Computed values

At the GGA-PBEsol level, Hg2Zn4S3Se3 (P3m1) shows a harmonic mean of the directional hole effective masses of 0.181 m₀.
According to r²SCAN, Rb₂SnSeTe (P2₁/m) has a harmonic mean of the directional hole effective masses of 0.485 m₀ and a median energy of optical transitions of 3.647 eV.
At the rVV10 level, C₆Cl₆ (P2₁/c) shows a harmonic mean of the directional hole effective masses of 3.054 m₀.
At the HSE level, Li2ZnBr2I2 (P1) (+2% uniaxial strain along [010], other dimensions held) (remark: doubtful) shows a harmonic mean of the directional hole effective masses of 1.318 m₀.
At the r²SCAN level, MgZnMo₂N₄ (P-3m1) shows a harmonic mean of the directional hole effective masses of 0.653 m₀.
At the GGA-PBEsol level, Sc2S3 (Fddd) (+1.6% uniaxial strain along [001]) shows a harmonic mean of the directional hole effective masses of 0.465 m₀, a ΔE vs. the undeformed cell of 1.727 meV/atom and an applied uniaxial stress (σ > 0 for tension) of 1.675 GPa.
According to HSE, CaNa₂I₄ (C2/m) (remark: doubtful) has a harmonic mean of the directional hole effective masses of 0.930 m₀.
According to SCAN, AgAlTiSe₄ (I-4) has a harmonic mean of the directional hole effective masses of 1.141 m₀.